{"formula": "K6BiSbS8", "sg": "Cm", "xc": "PBE0", "remark": "doubtful: it includes the strain energy of another functional's geometry", "ΔE_mix vs. Cmc21 K3SbS4 and Cmc21 K3BiS4 [meV per atom]": 0.485}